DFT results

Q: What does optB88-vdW//r2SCAN+rVV10 give for the reaction OH* + CF3COOH → O2CCF3* + H2O on amorphous SiO2 with 4.1 OH per nm² (1.45 nm² cell) (remark: not checked against measurements; one patch of a glass that a learned potential made; the slab has a lower form)?
A: The final-state energy with products adsorbed, relative to reactants at infinite separation is -0.62 eV, the reaction energy including product desorption, relative to the separated reactants is 0.03 eV, the reaction energy from the separated reactants to the separated products, with the surface annealed is -0.14 eV and the desorption energy of the gaseous by-product is 0.65 eV.

Q: What does scalar-relativistic CCSD(T) give for an isolated pair of neutral B and Br atoms (lowest electronic state found, classical scattering by the repulsive part of the potential, by centre-of-mass energy) (remark: not checked against measurements)?
A: The cross section for momentum transfer at an energy of 100 eV is 2.37 Å², the cross section for momentum transfer at an energy of 300 eV is 1.25 Å², the cross section for momentum transfer at an energy of 1000 eV is 0.552 Å² and the cross section for momentum transfer at an energy of 3000 eV is 0.221 Å².

Q: What does ωB97X-D3(BJ) give for the reactant-side complex in the gas-phase protolytic ligand exchange RhCl(CO)2 + (CH3)2NNH2 → Rh(CH3N(CH3)NH)(CO)2 + HCl (S = 0)?
A: The Rh–Cl distance (bond broken in the reaction) is 2.34 angstrom, the MBO(Rh–Cl) for the bond broken during the reaction is 0.67, the H–N distance (bond broken in the reaction) is 1.02 angstrom, the MBO(H–N) for the bond broken during the reaction is 0.96, the r(Rh–N) for the bond made in the reaction is 2.18 angstrom and the Rh–N Mayer BO (bond made in the reaction) is 0.35.

Task: estimate the ωB97X-D3(BJ) result for the gas-phase reaction between TaBr<sub>5</sub> and SiCl<sub>2</sub> yielding the insertion product Ta(SiBrCl<sub>2</sub>)Br<sub>4</sub> (remark: the bond is only partly broken in the product).
Answer: interatomic distance of the former Ta–Br bond in the product 2.89 angstrom, Mayer bond order of the broken Ta-Br bond in the product 0.39, length of the newly formed Ta–Si bond in the product 2.57 angstrom, Mayer bond order of the new Ta-Si bond in the product 0.85, length of the newly formed Si–Br bond in the product 2.28 angstrom and Mayer bond order of the new Si-Br bond in the product 0.95